DFT results

crystal  system  method  remark  top-layer spin magnetic moment per atom (Hirshfeld, absolute value) [Bohr magnetons]
pseudomorphic zirconium on the bare (100) face of cubic-phase TaN  1 monolayer  r²SCAN+rVV10  depends on the slab's thickness, as the crystal is unstable; includes a change of the substrate itself; a soft, vacancy-free slab, unlike the real crystal  0.38